First-principles data

Calculations on an orthorhombic VW(100) slab [Cmmm] (10.8 Å film) with DFT-PBE yield a density of states within about 0.2 eV of the Fermi energy of 1.427 states/eV per atom.

Calculations on a (111) film of Co (about 8 Å thick) with RPBE yield a density of states within about 0.2 eV of the Fermi energy of 0.753 states/eV per atom, a spin polarization P close to the Fermi level of -61.79 % and a largest on-site spin moment of 1.710 Bohr magnetons.

With DFT-PBE, we obtain for a (001) film of SnBi (about 10 Å thick) a density of states within about 0.2 eV of the Fermi energy of 0.552 states/eV per atom.

Calculations on a (10-10) film of Nb2C (about 11 Å thick, with Ta for the outermost Nb) with DFT-PBE yield a density of states within about 0.2 eV of the Fermi energy of 0.771 states/eV per atom.

With rSCAN, we obtain for orthorhombic IrCuGe2 [Pnnm] a density of states within about 0.2 eV of the Fermi energy of 0.333 states/eV per atom.

With DFT-PBE, we obtain for a (001) film of LaTe (about 10 Å thick, with Ce for the outermost La) a density of states within about 0.2 eV of the Fermi energy of 2.934 states/eV per atom, a spin polarization P close to the Fermi level of 81.14 % and a largest on-site spin moment of 1.122 Bohr magnetons.

Calculations on trigonal FeCo2 [P-3m1] with DFT-PBE yield a density of states within about 0.2 eV of the Fermi energy of 1.024 states/eV per atom, a Fermi-surface average of vF of 3.012 10⁵ m/s, a spin polarization P close to the Fermi level of -49.22 % and a largest on-site spin moment of 2.353 Bohr magnetons.

With DFT (r2SCAN), we obtain for a trigonal AgInSn(11-20) slab [P3m1] (5.2 Å film) (remark: doubtful) a density of states within about 0.2 eV of the Fermi energy of 0.359 states/eV per atom.

With DFT-PBE, we obtain for a rhombohedral Ni3S2(0001) slab [R32] (14.0 Å film) a density of states within about 0.2 eV of the Fermi energy of 0.712 states/eV per atom.

Calculations on hexagonal YNiAl [P-62m] with DFT (r2SCAN) yield a density of states within about 0.2 eV of the Fermi energy of 0.717 states/eV per atom.

With DFT-PBEsol, we obtain for hexagonal MgPb3 [P-6m2] a density of states within about 0.2 eV of the Fermi energy of 0.491 states/eV per atom and a Fermi-surface average of vF of 10.70 10⁵ m/s.

With DFT-PBE, we obtain for the (001) surface of MnP-type IrSi [Pnma] (6.3 Å film) a density of states within about 0.2 eV of the Fermi energy of 0.466 states/eV per atom.

With PBE+D3(BJ), we obtain for a sheet of trigonal VSe2 [P-3m1] (2 layers) (remark: not the ground state) a density of states within about 0.2 eV of the Fermi energy of 0.648 states/eV per atom, a spin polarization P close to the Fermi level of -7.43 % and a largest on-site spin moment of 0.441 Bohr magnetons.

Calculations on the (110) surface of RuIr [P4/mmm] (3.8 Å film) with DFT-PBEsol yield a density of states within about 0.2 eV of the Fermi energy of 1.764 states/eV per atom.

With DFT-PBEsol, we obtain for a sheet of hexagonal NbS2 [P63/mmc] (5 layers) a density of states within about 0.2 eV of the Fermi energy of 0.849 states/eV per atom.

Calculations on the (11-20) surface of PtTe [R-3m] (6.0 Å film) with PW91 yield a density of states within about 0.2 eV of the Fermi energy of 0.680 states/eV per atom.